Simulation summary

bare silicon (001) surface with a 2×1 reconstruction, band of the Si-H stretch of SiH bonded to three Si (one mode per cell) at the reacting site after the step BH3(g) → BH2* + H* (at the two atoms of one dimer (bare Si and bare Si)), 2.4 nm² cell; r2SCAN+rVV10 (remark: not checked against measurements; this method's intensities are noisy on Si and Ge, and weak ones by twofold or more; the product may have lower forms); infrared intensity (per cell, field normal to the surface) 6.7 km/mol